Crystal	Symmetry	Case	Method	Result
tetragonal LaY2Co2B2O3	I4/mmm, no. 139	-	WC	density of states within about 0.2 eV of the Fermi level 0.319 states/eV per atom
tetragonal La2Ir3CuIn4	P-4m2, no. 115	-	r2SCAN	formation energy -0.44 eV per atom
tetragonal W2FeB2	P4/mbm, no. 127	+0.5% axial strain in the [001] direction	PET-OMat-S (machine-learned potential)	volume 10.6 Å³ per atom
IrPtNiGa	P4/nmm	-	MACE-MPA-0 (machine-learned potential)	volume 13.8 Å³ per atom
rhombohedral Hf2Re3Fe	R-3m, no. 166	-	optPBE-vdW	net magnetic moment 0.37 μB per atom
hexagonal ThBi	P63/mmc, no. 194	-	PBEsol	shear modulus (Hill average) 25.80 GPa; Young's modulus (Hill average) 69.10 GPa; energy relative to the CsCl type structure 94.97 meV/atom; Poisson's ratio (Hill average) 0.339; longitudinal speed of sound in a polycrystal 3.134 km/s; transverse speed of sound in a polycrystal 1.545 km/s
hexagonal K2Ag	P6/mmm, no. 191	-	r²SCAN+SOC	theoretical band gap 0.00 eV
monoclinic CoAu2CuBi2	C2/m, no. 12	-	PBEsol+DMFT	largest lasting moment of a d shell in the paramagnet 0.772 μB; largest instantaneous moment of a d shell 1.535 μB; mass enhancement of the quasiparticles 2.002
orthorhombic ordered WSi1.5Ge0.5	Amm2, no. 38	-	PET-OMAD-S (machine-learned potential)	formation energy -0.32 eV per atom
tetragonal MnRu4Si3	I4/mmm, no. 139	-	PBEsol	density 9.094 g/cm³; mean distance to the nearest neighbour 2.499 Å; lattice constant a 4.120 Å; lattice constant c 11.69 Å; mean distance from the Si site to its first shell of neighbours 2.651 Å
trigonal TiTa2W6	P-31m, no. 162	-	SevenNet-0 (machine-learned potential)	bulk modulus 272 GPa
hexagonal Zr3Sn	P63/mmc, no. 194	-	r2SCAN	density 7.297 g/cm³; mean distance to the nearest neighbour 3.136 Å; lattice constant a 6.312 Å; lattice constant c 5.176 Å; mean distance from the Zr site to its 12 nearest neighbours 3.162 Å